Simulation summary

* rhombohedral MnNaF3 (#161): r²SCAN+U net magnetic moment μ 0.0 μB/atom
* tetragonal Ru5Nb3B2 (#127): DFT-r2SCAN net magnetic moment μ 0.0 μB/atom
* cubic SnHg3F6 (#205): DFT-r2SCAN ΔHf -1.9 eV atom⁻¹
* rock-salt SrTe (Fm-3m): DFT-HSE06 average volume per atom 38 Å^3/atom